{"formula": "triclinic ZnMn3O4", "sg": "P-1, No. 2", "xc": "r2SCAN+U", "crystal density [g/cm^3]": 4.51, "energy above the convex hull of competing phases [meV atom⁻¹]": 46}
{"formula": "monoclinic LiSi2BN4", "sg": "Pc, No. 7", "xc": "DFT (PBE)", "crystal density [g/cm^3]": 3.17, "energy above the convex hull of competing phases [meV atom⁻¹]": 177, "crystal binding energy relative to isolated atoms [eV atom⁻¹]": 5.74}